{"formula": "BaAu2O2", "sg": "I41/amd", "case": "neutral missing barium atom, 30-atom supercell, referenced to the pure elements", "xc": "PBEsol", "ΔEf [eV]": 5.77}